Calculated properties

Formula; Space group; System; Method; Remark; Result
diamond cubic Si; Fd-3m; Ge on Si's site next to N on Si's site, net spin 1 μB at charge 0 and 0 μB at charge -1; HSE06 hybrid DFT; such values missed their lab check; emission width at 0 K (hole capture at charge -1) 0.18 eV
4H-silicon carbide; -; silicon-site magnesium paired with a silicon vacancy (Mg_{Si}–V_{Si}), both defects at cubic (k) sites of the Si sublattice, net magnetic moment 1 μB when the charge is +1 and 0 μB when it is 0; HSE06 hybrid DFT; "the spin is unsure; may be a broken-symmetry spin state; the same atoms are lower as another defect; such values missed their lab check"; emission width at 0 K (electron capture at charge +1) 0.41 eV
monoclinic gallium oxide; -; gallium-site palladium (Pd_{Ga}), on Ga bonded to 6 O at 2.00 Å on average, magnetization 0 μB per cell at charge +1 and 1 μB per cell at charge 0; r2SCAN meta-GGA; "the host also self-traps holes; such values missed their lab check"; emission width at 0 K (hole capture at charge 0) 0.53 eV
bixbyite yttrium oxide; -; yttrium-site antimony (Sb_{Y}), on Y bonded to 6 O at 2.28 Å on average, magnetization 0 μB per cell at charge +2 and 1 μB per cell at charge +1; HSE06 hybrid DFT; "one charge is never the lowest (negative U); such values missed their lab check"; emission width at 0 K (electron capture at charge +2) 0.50 eV